Formula & Symmetry & Functional & ΔH_f [eV atom⁻¹] \\
\hline
ZnTlLiSe2 & C2/m & r2SCAN & -0.88 \\
PtAsS4 & C2/m & r²SCAN+rVV10 & -0.22 \\
Bi2Sr3BaO & I4mm & r²SCAN+rVV10 & -1.76 \\
AlGa2Zn8 & C2/m & r2SCAN & 0.05 \\
MnPd6Te & P4/mmm & r2SCAN & -0.28 \\
AcCrP2O8 & P-3 & r²SCAN+U & -2.95 \\
C7H8N2OS & P2_1/c & r²SCAN+rVV10 & -0.12 \\
Sc4P2Se & R-3m & r2SCAN & -1.50 \\
Hg3MgBr8 & R-3m & r²SCAN+rVV10 & -0.81 \\
Cu4Zr2HfSi4 & Immm & r2SCAN & -0.58 \\
SrMg2InGe & I4mm & r2SCAN & -0.47 \\
Er3Cu3Sb4 & I-43d & r2SCAN & -0.81 \\
YRuIrGa2 & I-4m2 & r2SCAN & -0.65 \\
ZnAgLa & C2/m & r2SCAN & -0.34 \\
PdY3Na3O8 & R-3m & r2SCAN & -2.54 \\
Co2FeHf8 & C2/m & r2SCAN & -0.08 \\